First-principles data

Crystal & System & Method & Result \\
\hline
[Mn(C$_{2}$O$_{4}$)$_{2}$(H$_{2}$O)$_{2}$]²⁻ in aqueous solution & distorted octahedral, sextet, ligand bound by 4 carboxyl O; ligand, in any protonation state: oxalate & B3LYP-D4/C-PCM with no outer waters & O-H bond length of the most positive H 0.971 Å; zero-point energy 259.2 kJ/mol; coordination number of Mn 6 \\
aqueous [Pt(C2H3N3)2(H2O)2]²⁺ & square planar, singlet, ligand bound by 2 ring N, protonated at ring N ×2; ligand, in any protonation state: 1,2,4-triazole & B3LYP-D4/C-PCM with no outer waters & O-H bond length of the most positive H 0.975 Å; zero-point energy 464.3 kJ/mol; coordination number of Pt 4 \\